DFT results

Crystal  System  Functional  Remark  Binding energy (positive if bound) relative to 2 separate atoms of interstitial F 4.7 Å into the amorphous HfO2 (Fermi level at the CBM of amorphous HfO2) [eV]
an O vacancy with added 2 F near the interface of amorphous HfO2 on amorphous SiO2  2.0 Å into the amorphous HfO2 from interface 1  r²SCAN  one site in one model; not checked against measurements  -1.22